unsupported (111) nanosheet comprising 5 cationic layers of orthorhombic Pca21-ZrO2, polar axis c, with 2 × (O replaced by NH) on each face per 46 Å² cell | LDA on r2SCAN+rVV10 geometries (remark: not checked against measurements; sensitive to the arrangement of H) | vacuum level at the polarization's positive face minus that at its negative face -1.33 eV
unsupported (111) nanosheet comprising 5 cationic layers of orthorhombic Pca21-HfO2, polar axis c, at +3% biaxial strain, with 1 × (OH⁻ added on the positive face and H⁺ added on the negative face) per 48 Å² cell | r2SCAN on r2SCAN+rVV10 geometries (remark: not checked against measurements; sensitive to the arrangement of H) | vacuum level at the polarization's positive face minus that at its negative face 0.88 eV
unsupported (111) nanosheet comprising 5 cationic layers of orthorhombic Pca21-Hf0.5Zr0.5O2, polar axis c, Hf and Zr in alternate planes, with 2 × (F⁻ added on the positive face and O replaced by F on the negative face) per 45 Å² cell | LDA on r2SCAN+rVV10 geometries (remark: not checked against measurements; it may have no barrier to the lower form; only metastable) | vacuum level at the polarization's positive face minus that at its negative face 0.11 eV